Calculated properties

At the HSE06 level, Ag4BrF3 (Cmmm, orthorhombic) shows a theoretical E_gap of 0.97 eV.
According to r2SCAN, BaMgPtAg (R3m, rhombohedral) has a theoretical E_gap of 0.00 eV.